When the point defect P_O (next to 2 Ti) in BaTiO3 (Amm2) (1-in-18 replacement) is calculated with PBEsol (remark: doubtful: it includes the strain energy of another functional's geometry), the substitution energy is 7.41 eV.

When the point defect W_Mo in NbMoSe4 (P-6m2) (1-in-4 replacement) is calculated with optB88-vdW (remark: doubtful: it includes the strain energy of another functional's geometry), the substitution energy is 0.45 eV.

When the point defect Al_Sc in ScTiN2 (P4/mmm) (1-in-8 replacement) is calculated with r2SCAN, the substitution energy is 1.89 eV.

When the point defect Al_Si in zinc-blende SiGe (1-in-16 replacement) is calculated with WC, the substitution energy is 0.30 eV.

We ran PBEsol on the point defect In_Ag in AgAl (R-3m) (1-in-16 replacement) and found that its substitution energy is 0.51 eV.

We ran PBEsol on the point defect Na_Sr in Sr2TiNbO6 (I4/m) (1-in-6 replacement) and found that its substitution energy is 1.87 eV.

When the point defect Sb_Si in SmMn2Si2 (I4/mmm) (1-in-10 replacement) is calculated with MACE-MPA-0 (machine-learned potential), the substitution energy is 1.04 eV.

We ran PET-MAD-S 1.6 (machine-learned potential) on the point defect Pb_Al (4-fold site) in Pt2TiAl6 (C2/m) (1-in-24 replacement) and found that its substitution energy is 2.07 eV.

We ran PET-OMat-S (machine-learned potential) on the point defect Zn_Al (site 1 of 2) in NbNiAl2 (I-4m2) (1-in-18 replacement) and found that its substitution energy is 0.66 eV.

We ran PET-OMat-S+D3(BJ) (machine-learned potential) on the point defect Sb_Si (site 1 of 2) in NaSi (C2/c) (1-in-16 replacement) and found that its substitution energy is 0.19 eV.

When the point defect Bi_Ti in Ba2TiSnO6 (Amm2) (1-in-4 replacement) is calculated with PBEsol, the substitution energy is 7.22 eV.

We ran MACE-MPA-0 (machine-learned potential) on the point defect Se_Br in Cs2PdBr4 (P4/mmm) (1-in-16 replacement) and found that its substitution energy is 1.86 eV.

We ran PET-OMat-S (machine-learned potential) on Ag substituting for Re in TiReSi (P31m) (1 in 9) and found that its substitution energy is 1.81 eV.

When the point defect N_B in LaRh3B (Pm-3m) (1-in-8 replacement) is calculated with PBEsol, the substitution energy is 1.53 eV.

We ran MACE-MPA-0 (machine-learned potential) on the point defect Fe_Ru (next to 8 Al and 2 Co) in Ru2CoCuAl8 (P4/mmm) (1-in-8 replacement) and found that its substitution energy is 0.67 eV.

We ran WC on Ge substituting for Ga in zinc-blende GaAs (F-43m) (1 in 16) (remark: doubtful) and found that its substitution energy is 1.26 eV.

When the point defect Mn_Ni in Co3NiSi4 (R3) (1-in-4 replacement) is calculated with WC (remark: doubtful: it includes the strain energy of another functional's geometry), the substitution energy is -0.12 eV.

When the point defect Hf_Sc in NaMg4Sc (F-43m) (1-in-4 replacement) is calculated with PBEsol, the substitution energy is 1.26 eV.

When Pb substituting for Na in NaCu2 (Fd-3m) (1 in 8) is calculated with r2SCAN (remark: doubtful), the substitution energy is -0.16 eV.

We ran PBEsol on the point defect In_Cu in infinite-layer CaCuO2 (1-in-8 replacement) and found that its substitution energy is -0.37 eV.

We ran PBE on the point defect Ge_Si (site 1 of 2) in IrPtSi2 (Pmn21) (1-in-16 replacement) and found that its substitution energy is 0.66 eV.

We ran PBE on the point defect Nb_Ti in Ta3TiC4 (Pm-3m) (1-in-4 replacement) and found that its substitution energy is 0.84 eV.

We ran PBE+SOC on the point defect P_Si (site 2 of 5) in SnSi5 (P3m1) (1-in-20 replacement) and found that its substitution energy is 0.36 eV.

We ran PBEsol on the point defect C_N in Al3NP2 (C222) (1-in-4 replacement) and found that its substitution energy is 2.91 eV.

We ran r2SCAN+D3(BJ) on the point defect As_S in corderoite (Hg3S2Cl2) (I213) (1-in-8 replacement) (remark: doubtful: it includes the strain energy of another functional's geometry) and found that its substitution energy is 1.60 eV.

When the point defect Cd_Ag (site 2 of 2) in orthorhombic Ag3Sn (1-in-24 replacement) is calculated with r2SCAN (remark: doubtful: it includes the strain energy of another functional's geometry), the substitution energy is 0.12 eV.

We ran r2SCAN on the point defect Ga_Sn in SnSi3 (P-4m2) (1-in-8 replacement) and found that its substitution energy is -0.10 eV.

When the point defect Sn_Ga in GaSb (1-in-16 replacement) is calculated with r2SCAN+rVV10 (remark: doubtful: it includes the strain energy of another functional's geometry), the substitution energy is 1.14 eV.

When the point defect Sb_Sn (site 1 of 2) in a sheet of TaSn3Se8 (1-in-6 replacement) is calculated with PBEsol, the substitution energy is 0.05 eV.

We ran r2SCAN on Sc substituting for Zr in cubic CoZrF6 (Fm-3m) (1 in 4) (remark: doubtful: the cells may be in different spin or electronic states, so their differences needn't come from the stated change) and found that its substitution energy is 0.26 eV.

We ran PBE+D3(BJ) on the point defect Bi_Se (site 3 of 3) in In3GaTeSe3 (P3m1) (1-in-12 replacement) and found that its substitution energy is 1.89 eV.

We ran PET-OMat-S (machine-learned potential) on Sr substituting for Ba (5-fold site) in Ba5Al5Pb (P-6m2) (1 in 15) and found that its substitution energy is -0.05 eV.